## β-Si3N4(10-10) with 4.5 NH2 and 4.5 NH per nm², band of the symmetric N-H stretch of weakly hydrogen-bonded NH2 bonded to Si (one mode per cell) at the reacting site after the step N-H* + HfCl4 → N-HfCl3* + HCl, 1.3 nm² cell
r2SCAN+rVV10 results
remark: such values missed their lab check in r2SCAN+rVV10; the product may have lower forms; rough for a hydrogen-bonded group
anharmonic wavenumber (Morse estimate): 3270 cm-1

## α-cristobalite SiO2(101) slab bearing 4.9 single silanols (≡Si-OH) per square nanometer of surface, band of the O-H stretch of weakly hydrogen-bonded OH bonded to Hf and Si (one mode per cell) at the reacting site after the step Si-O-H* + HfCl4 → Si-O-HfCl3* + HCl (earlier: SiCl4 binds at O-H and loses Cl as HCl, then H2O replaces the grafted group's Cl with OH, releasing HCl (three times)), 1.6 nm² per periodic cell
r2SCAN+rVV10 results
remark: such values missed their lab check in r2SCAN+rVV10; the product may have lower forms; rough for a hydrogen-bonded group
anharmonic wavenumber (Morse estimate): 3378 cm-1